1. Zr5Sb3Se (P63/mcm): r2SCAN absorption of a small sphere in water (400 to 700 nm) 18 μm²/μm³, absorption of a small sphere in water (700 to 1350 nm) 4.7 μm²/μm³
2. La2PdAs (Cmcm, No. 63): r2SCAN+rVV10 absorption of a small sphere in water (400 to 700 nm) 16 μm²/μm³, absorption of a small sphere in water (700 to 1350 nm) 7.7 μm²/μm³
3. BaPt2Sb2 (P21/m, No. 11): r2SCAN absorption of a small sphere in water (400 to 700 nm) 22 μm²/μm³, absorption of a small sphere in water (700 to 1350 nm) 7.4 μm²/μm³
4. Mg3IrAg (Cmcm, No. 63): r2SCAN absorption of a small sphere in water (400 to 700 nm) 21 μm²/μm³, absorption of a small sphere in water (700 to 1350 nm) 4.3 μm²/μm³
5. ScMgPd4Ga2 (P4/mmm, No. 123): r2SCAN absorption of a small sphere in water (400 to 700 nm) 21 μm²/μm³, absorption of a small sphere in water (700 to 1350 nm) 8.9 μm²/μm³
6. Sn6As5 (C2/m): r2SCAN+rVV10 absorption of a small sphere in water (400 to 700 nm) 8.8 μm²/μm³, absorption of a small sphere in water (700 to 1350 nm) 3.0 μm²/μm³
7. Y2AgAu (P4/mmm, No. 123): r2SCAN absorption of a small sphere in water (400 to 700 nm) 33 μm²/μm³, absorption of a small sphere in water (700 to 1350 nm) 6.8 μm²/μm³
8. Ba2Sb2Te (I4/mmm, No. 139): r2SCAN+rVV10 absorption of a small sphere in water (400 to 700 nm) 28 μm²/μm³, absorption of a small sphere in water (700 to 1350 nm) 4.1 μm²/μm³